## MgRh2Zn2 (C2/m)
r2SCAN results
spectral width of the indefinite-permittivity range: 0.00 eV
avg. Im ε_inter for λ from 800 to 2500 nm: 40

## Mg3AgIn12 (P4/mmm)
r2SCAN results
spectral width of the indefinite-permittivity range: 0.00 eV
avg. Im ε_inter for λ from 800 to 2500 nm: 80

## Cu₂Au₃Ga₂ (C2/m)
r2SCAN results
spectral width of the indefinite-permittivity range: 0.00 eV
avg. Im ε_inter for λ from 800 to 2500 nm: 49

## SrAg₂Sb₂ (P4/nmm)
r2SCAN+rVV10 results
spectral width of the indefinite-permittivity range: 0.88 eV
avg. Im ε_inter for λ from 800 to 2500 nm: 11

## LaY₂Cu₃ (P4/mmm)
r2SCAN results
spectral width of the indefinite-permittivity range: 0.00 eV
avg. Im ε_inter for λ from 800 to 2500 nm: 30

## Hf₈C₃P₂N₃ (P-3m1)
r2SCAN results
spectral width of the indefinite-permittivity range: 0.00 eV
avg. Im ε_inter for λ from 800 to 2500 nm: 38

## CaZn₄ (I4/mmm)
r2SCAN results
spectral width of the indefinite-permittivity range: 0.00 eV
avg. Im ε_inter for λ from 800 to 2500 nm: 27

## Pd3AuTe8 (C2/m)
r2SCAN+rVV10 results
spectral width of the indefinite-permittivity range: 0.00 eV
avg. Im ε_inter for λ from 800 to 2500 nm: 59

## ScCoNiSi₂ (I-4m2)
r2SCAN results
spectral width of the indefinite-permittivity range: 0.00 eV
avg. Im ε_inter for λ from 800 to 2500 nm: 27

## V7Ga (I4/mmm)
r2SCAN results
spectral width of the indefinite-permittivity range: 0.00 eV
avg. Im ε_inter for λ from 800 to 2500 nm: 54

## Ca₃Ag₈In (R3m)
r2SCAN results
spectral width of the indefinite-permittivity range: 0.00 eV
avg. Im ε_inter for λ from 800 to 2500 nm: 50

## Ca₂Cu₁₅Ag₂ (R-3m)
r2SCAN results
spectral width of the indefinite-permittivity range: 0.00 eV
avg. Im ε_inter for λ from 800 to 2500 nm: 30

## Y₄Pd₂O (P2₁/m)
r2SCAN results
spectral width of the indefinite-permittivity range: 0.00 eV
avg. Im ε_inter for λ from 800 to 2500 nm: 33

## Ir₂CuZn₃ (Cmmm)
r2SCAN results
spectral width of the indefinite-permittivity range: 0.00 eV
avg. Im ε_inter for λ from 800 to 2500 nm: 27

## Y₂PdPt (Pmn2₁)
r2SCAN results
spectral width of the indefinite-permittivity range: 0.00 eV
avg. Im ε_inter for λ from 800 to 2500 nm: 34

## CaRh₄Ga₆ (P-6m2)
r2SCAN results
spectral width of the indefinite-permittivity range: 0.00 eV
avg. Im ε_inter for λ from 800 to 2500 nm: 53

## Ba₂Pt₄In₃ (Cmce)
r2SCAN results
spectral width of the indefinite-permittivity range: 0.00 eV
avg. Im ε_inter for λ from 800 to 2500 nm: 43

## Fe₅NiSi₂ (P-4m2)
r2SCAN results
spectral width of the indefinite-permittivity range: 0.00 eV
avg. Im ε_inter for λ from 800 to 2500 nm: 17

## Ba₂AgGa₇ (P-4m2)
r2SCAN results
spectral width of the indefinite-permittivity range: 0.00 eV
avg. Im ε_inter for λ from 800 to 2500 nm: 32

## Mg14GaSb (Amm2)
r2SCAN results
spectral width of the indefinite-permittivity range: 0.00 eV
avg. Im ε_inter for λ from 800 to 2500 nm: 88

## La₂Ag₆Al₉ (P6/mmm)
r2SCAN results
spectral width of the indefinite-permittivity range: 0.00 eV
avg. Im ε_inter for λ from 800 to 2500 nm: 43

## La₂YAu₃ (Cmmm)
r2SCAN results
spectral width of the indefinite-permittivity range: 0.00 eV
avg. Im ε_inter for λ from 800 to 2500 nm: 34

## BaPdAgIn (R3m)
r2SCAN results
spectral width of the indefinite-permittivity range: 0.00 eV
avg. Im ε_inter for λ from 800 to 2500 nm: 21

## Sc₂Hf₅Zr₄ (C2/m)
r2SCAN results
spectral width of the indefinite-permittivity range: 0.00 eV
avg. Im ε_inter for λ from 800 to 2500 nm: 39